{"formula": "gaseous In(SH)2", "case": "name: bis(sulfanyl)indium", "xc": "ωB97M-V//ωB97X-D3(BJ)", "change in the cation's energy on relaxing from the neutral's geometry [eV]": -0.93, "change in the anion's energy on relaxing from the neutral's geometry [eV]": -0.52}
{"formula": "hafnium oxide", "sg": "Pca2_1, No. 29", "case": "substitutional F impurity at the O site, on the 4a site with 3 Hf + 1 O neighbours at a mean 2.21 Å, in the growth that favours it most, with chemical potentials relative to the elements of -5.08 eV for F and -5.64 eV for O", "xc": "r2SCAN with HSE06 band edges + a polaron self-interaction correction", "remark": "not checked against measurements", "formation energy with Fermi level at valence band top (charge 0) [eV]": 1.14}
{"formula": "gas-phase reaction Ba(OEt)2 → Ba(OH)(OEt) + C2H4", "xc": "r2SCAN-D4//PBE0-D3(BJ)", "remark": "not checked against measurements", "activation enthalpy at 298 K (one step) [kJ/mol]": 244.0}
{"formula": "CsCl-type RuAl Σ3 (111)[1-10] symmetric tilt boundary with Cu replacing Ru", "case": "1.62 solute atoms per nm²", "xc": "r2SCAN + Landauer transport", "remark": "this method missed its lab check on pure metals' clean boundaries; the solute hardly binds there; the solute's site lies off the boundary plane; the functionals differ widely on the added resistance; may not be converged", "specific resistance added to the clean boundary's [fΩ m²]": 0.25, "specific resistance [fΩ m²]": 1.75, "mean electron reflection probability [%]": 70.9, "Landauer conductance per area [×10¹⁵ S/m²]": 0.4042}
{"formula": "perovskite CaTiO3 with 1 Y and 1 Ta both substituting for Ti per 8 formula units", "case": "lowest arrangement found, stress-free, space group P1, pseudocubic axes a ≤ b ≤ c", "xc": "PBEsol", "remark": "not checked against measurements; includes local shifts around the defects", "mean polar displacement of Ti along a [Å]": 0.003, "mean polar displacement of Ti along b [Å]": 0.045, "mean polar displacement of Ti along c [Å]": 0.012}
{"formula": "gaseous CrO2Me2", "case": "name: dimethyldioxochromium", "xc": "B2GP-PLYP-D3(BJ)//ωB97X-D3(BJ)", "remark": "not checked against measurements; spin-contaminated", "adiabatic electron affinity [eV]": 1.70}
{"formula": "ruthenium (0001) bearing a complete H adlayer in the fcc positions", "case": "C atom (in C2H2F3O2; bonded to H, 2 O and C) of reacted CF3COOH (turned into C2H2F3O2 (with H from the slab, on Ru)), coverage 0.99 per nm²", "xc": "r2SCAN+rVV10", "remark": "other products may be lower", "bond length C-H [Å]": 1.10, "shortest bond length C-O [Å]": 1.38, "longest bond length C-O [Å]": 1.41, "bond length C-C [Å]": 1.53, "height above the adsorbate-free surface's top heavy atom [Å]": 2.9}
{"formula": "h-boron nitride", "case": "substitutional Ni impurity at the B site", "xc": "r2SCAN+rVV10", "distance from the Ni atom to its nearest neighbour, N (charge -1) [Å]": 1.84, "displacement of the Ni atom from the lattice site (charge -1) [Å]": 1.18, "distance from the Ni atom to its nearest neighbour, N (charge -2) [Å]": 1.90, "displacement of the Ni atom from the lattice site (charge -2) [Å]": 1.44}
{"formula": "gaseous RuHF2⁺", "case": "triplet, cation of: difluorohydridoruthenium", "xc": "ωB97X-D3(BJ)", "Hirshfeld charge on the Ru atom [e]": 1.08, "Hirshfeld charge on the H atom [e]": 0.07, "Hirshfeld charge on each F atom [e]": -0.08, "Hirshfeld spin population on the Ru atom": 1.66, "Hirshfeld spin population on the H atom": 0.00, "Hirshfeld spin population on each F atom": 0.17}
{"formula": "bare copper(111)", "case": "HfCl4 adsorbed on a full inhibitor layer of ethanethiol (bound by EtSH → C2H5S* + ½ H2; 6.1 per nm²), less one molecule per cell,, 1.48 nm² cell", "xc": "r2SCAN+rVV10", "remark": "the inhibitors move aside, over an unknown barrier", "shortest distance from the molecule's Cl to the surface's Cu [Å]": 2.57, "shortest distance from the molecule's Hf to an inhibitor's S [Å]": 2.68, "height of the precursor's Hf above the undisturbed layer's top heavy atom [Å]": -0.6, "net Bader charge of the adsorbed molecule [e]": -0.18}
{"formula": "In-Ga-Zn oxide (amorphous, 4:1:1 metal atomic ratio)", "case": "O atom (bonded to 2 In, 1 Ga and 1 Zn; 2.55 Å from the defect) at an O vacancy holding two H (charge 0; as two H on metals; the missing O was bonded to 3 In and 1 Ga; nearest metals In at 2.2 Å, In at 2.2 Å, In at 2.2 Å, Ga at 2.3 Å and In at 3.1 Å)", "xc": "r²SCAN", "remark": "not checked against measurements; a learned potential made the glass; with the core hole its sign may differ", "initial-state O 1s binding-energy shift (relative to its element's mean in the defect-free film) [eV]": 0.07, "initial-state O 1s binding-energy shift (relative to the same atom without the defect) [eV]": 0.24}
{"formula": "(110) face of bare molybdenum", "case": "ordered monolayer of the thiol C11H24OS (R-SH → RS* + ½ H2, R = 11-hydroxyundecyl), 4.77 molecules per nm², 1 per cell", "xc": "BEEF-vdW on rev-vdW-DF2 geometries", "remark": "this kind of calculation missed its lab check; such changes were mostly too negative", "change in work function on coating [eV]": -2.55}
{"formula": "LiNbO3-type lithium tantalate", "case": "substitutional B impurity at the Li site, in the growth that favours it most, with chemical potentials relative to the elements of -0.62 eV for B and -1.74 eV for Li", "xc": "r2SCAN with HSE06 band edges", "remark": "not checked against measurements", "formation energy with Fermi level at valence band top (charge +2) [eV]": -6.34, "formation energy with Fermi level at valence band top (charge 0) [eV]": 3.63, "formation energy with Fermi level in mid gap [eV]": -0.91}
{"formula": "the gas-phase dissociative electron attachment e⁻ + CrO2HEt → CrO2Et + H⁻", "xc": "B2GP-PLYP-D3(BJ)//ωB97X-D3(BJ)", "remark": "not checked against measurements; the double hybrid and the other functionals disagree; spin-contaminated", "thermochemical threshold energy at 0 K [eV]": 2.95}
{"formula": "SiClF3 adsorbate on Mo3Si(110), Si-terminated", "xc": "detailed balance with unit sticking on r2SCAN+rVV10//rev-vdW-DF2", "remark": "the same calculation in rev-vdW-DF2 missed its lab check on binding energies", "log10 of the desorption rate constant in s⁻¹ (200 °C)": 12.7, "log10 of the desorption rate constant in s⁻¹ (300 °C)": 13.1, "log10 of the desorption rate constant in s⁻¹ (400 °C)": 13.4}
{"formula": "vitreous SiO2", "case": "one triplet O2 molecule, at one cell's lowest site, centred 3.18 Å from the nearest atom of the undisturbed glass, closest contact O to O 3.11 Å", "xc": "PBE0-D3(BJ) on r2SCAN+rVV10 geometries", "remark": "not checked against measurements; a learned potential made the glass; the search can miss sites where the gas takes an electron or reacts", "solution energy (from the free gas, negative if bound) [eV]": -0.26}
{"formula": "(111)-oriented bixbyite In2O3 with a clean surface", "case": "reaction InCl3(CH3CN)2* + 3 H* (on O) → In vacancy holding 3 H + InCl3(CH3CN)2(g) at a top In atom (originally bonded to 5 O), 1.78 nm² cell", "xc": "rev-vdW-DF2//r2SCAN+rVV10", "remark": "not checked against measurements; a state may be metastable", "desorption energy of the etch product [eV]": 2.81}
{"formula": "an adlayer of acac on Si-terminated PtSi(011) (axes b < a < c)", "case": "1.58 nm² cell, acac: acetylacetonate", "xc": "optB88-vdW//rev-vdW-DF2", "remark": "not checked against measurements; the surface itself rearranges; a forced packing, past saturation", "mean formation energy per adsorbate (5.1 per nm², against CH4(g), H2O(g) and H2(g)) [eV]": 4.18}
{"formula": "3C-silicon carbide", "case": "Si vacancy, net spin 1 μB at charge +1 and 0 μB at charge 0", "xc": "DD-r2SCAN", "remark": "the same atoms are lower as another defect; may be a broken-symmetry spin state; the spin is unsure; such values missed their lab check", "vertical emission energy if radiative (electron capture at charge +1) [eV]": 2.30, "vertical photoionization energy (hole release from charge +1) [eV]": 0.30}
{"formula": "gaseous IrOCl3", "case": "name: trichlorooxoiridium", "xc": "B2GP-PLYP-D3(BJ)//ωB97X-D3(BJ)", "remark": "not checked against measurements; a ground state's spin is unsure; spin-contaminated; lacks the spin-orbit correction", "anion vertical detachment energy [eV]": 4.90}
{"formula": "acid attack by aqueous H3O⁺ that hydrolyzes the Si-O bond of the Si oxynitride model cluster Si(OSiH3)2(NH2)-OSiH3", "case": "3 further explicit waters, etchant at 1 mol/L, associative path", "xc": "ωB97M-V/SMD//B3LYP-D4", "remark": "this method missed its lab check", "gas-phase electronic part of the Gibbs energy barrier at 25 °C [kJ/mol]": -95.6, "continuum solvation part of the Gibbs energy barrier at 25 °C [kJ/mol]": 37.7, "zero-point part of the Gibbs energy barrier at 25 °C [kJ/mol]": 21.3, "thermal enthalpy part of the Gibbs energy barrier at 25 °C [kJ/mol]": -6.2, "entropic (-TΔS) part of the Gibbs energy barrier at 25 °C [kJ/mol]": 70.1}
{"formula": "Ni2Sc3Si3", "sg": "Cmcm, No. 63", "case": "r2SCAN structure, axes a < b < c", "xc": "LAK", "product ρλ of resistivity and mean free path (constant mean free path, along a) [×10⁻¹⁶ Ω m²]": 23.4, "product ρλ of resistivity and mean free path (constant mean free path, along b) [×10⁻¹⁶ Ω m²]": 24.7, "product ρλ of resistivity and mean free path (constant mean free path, along c) [×10⁻¹⁶ Ω m²]": 41.1, "product ρλ of resistivity and mean free path (constant mean free path, from the conductivity's mean over directions) [×10⁻¹⁶ Ω m²]": 27.9}
{"formula": "bilayer of WSSe (Se-W-S from the bottom) on MoSSe (Se-Mo-S from the bottom) in AbA BaB stacking", "case": "sites lettered from the bottom, anions in capitals, strained to a common lattice", "xc": "rev-vdW-DF2", "remark": "not checked against measurements; sensitive to the choice of valence shells", "interlayer spacing between the facing atomic planes [Å]": 3.100}
{"formula": "β-Si3N4", "sg": "P63/m", "case": "S on N's site, on the N site with 3 Si neighbours at a mean 1.73 Å, net spin 0 μB at charge +1 and 1 μB at charge 0", "xc": "r²SCAN", "remark": "one charge is never the lowest (negative U); this method missed its lab check", "transition level above valence band (+1/0) [eV]": 3.46, "transition level below conduction band (+1/0) [eV]": 1.52}